Computed values

YRh₄CuSn₂ (R3̄m) was studied in DFT (r2SCAN), where its stiffness matrix element C11 equals 264 GPa, its stiffness matrix element C12 equals 136 GPa, its stiffness matrix element C13 equals 110 GPa, its stiffness matrix element C33 equals 159 GPa, its stiffness matrix element C44 equals 40.7 GPa and its stiffness matrix element C14 equals -24.3 GPa. BaAu₁₀Al₂ (Fmmm) was studied in DFT (r2SCAN), where its 5p-projected electron count per Ba site in the occupied bands equals 6.0, its mean energy of the filled barium 5p states measured from the Fermi level equals -13.60 eV, its 5d-projected electron count per Au site in the occupied bands equals 9.7, its mean energy of the filled gold 5d states measured from the Fermi level equals -4.71 eV, its 3p-projected electron count per Al site in the occupied bands equals 2.6 and its mean energy of the filled aluminum 3p states measured from the Fermi level equals -4.66 eV. Within DFT (r2SCAN), PdAs₃ (Im3̄) is found to have a first-neighbor distance r(As–As) of 2.50 Å and a minimum palladium–arsenic bond distance d_min of 2.54 Å. Na2LaTcN4 (Pmn21) was studied in DFT (r2SCAN), where its E_f equals -0.68 eV atom⁻¹. Within r2SCAN+U, Mn2(AsO4)(OH) (Pnnm) is found to have a stiffness matrix element C44 of 28.6 GPa, a stiffness matrix element C55 of 22.5 GPa and a stiffness matrix element C66 of 44.7 GPa. CaBe2Ge2-type TbIr₂Si₂ was studied in DFT (r2SCAN), where its 450 nm reflectance equals 45 %, its 550 nm reflectance equals 48 %, its 633 nm reflectance equals 54 % and its 650 nm reflectance equals 54 %. The 119Sn Mössbauer spectrum of In₂USnBr₈ (P1̄) was studied in DFT (r2SCAN), where its tin isomer shift referenced to SnO₂ or CaSnO₃ equals 4.18 mm/s, its QS(Sn) equals 0.66 mm/s, its V_zz at the Sn nucleus equals -7.81 ×10²¹ V/m² and its EFG asymmetry parameter η at the Sn site equals 0.39. ScRuPdIn (F4̄3m) was studied in DFT (r2SCAN), where its real part of the dielectric constant at a wavelength of 633 nm equals 1.6 and its ε″(633 nm) equals 14.